HSE06 predicts that an Au substitutional on Si in HfSiO₄ (I4₁/amd) has a shortest Au–O bond length, q = +1 of 1.85 Å, a distance of the Au atom from the lattice site, charge +1 of 0.05 Å, a shortest Au–O bond length, q = 0 of 1.90 Å, a distance of the Au atom from the lattice site, charge 0 of 0.00 Å, a shortest Au–O bond length, q = -1 of 1.94 Å and a distance of the Au atom from the lattice site, charge -1 of 0.01 Å.

r²SCAN gives an Au substitutional on Ge in quartz-type GeO₂ a shortest Au–O bond length, q = +4 of 1.90 Å, a distance of the Au atom from the lattice site, charge +4 of 1.79 Å, a shortest Au–O bond length, q = +3 of 1.90 Å, a distance of the Au atom from the lattice site, charge +3 of 1.45 Å, a shortest Au–O bond length, q = 0 of 1.97 Å and a distance of the Au atom from the lattice site, charge 0 of 0.21 Å.

HSE06 gives an Au substitutional on Bi in ferroelectric Ta₂Bi₂SrO₉ a shortest Au–O bond length, q = 0 of 1.97 Å, a distance of the Au atom from the lattice site, charge 0 of 1.08 Å, a shortest Au–O bond length, q = -2 of 2.37 Å and a distance of the Au atom from the lattice site, charge -2 of 0.19 Å.

HSE06 predicts that an Au substitutional on Mo in alpha-MoO₃ has a shortest Au–O bond length, q = +1 of 1.90 Å, a distance of the Au atom from the lattice site, charge +1 of 0.53 Å, a shortest Au–O bond length, q = 0 of 1.92 Å, a distance of the Au atom from the lattice site, charge 0 of 0.48 Å, a shortest Au–O bond length, q = -3 of 1.93 Å and a distance of the Au atom from the lattice site, charge -3 of 0.16 Å.

r²SCAN predicts that Au in an interstitial position in tetragonal perovskite TiBaO₃ (remark: the perfect host is probably unstable at 0 K) has a shortest Au–O bond length, q = +3 of 1.99 Å and a shortest Au–O bond length, q = +1 of 1.95 Å.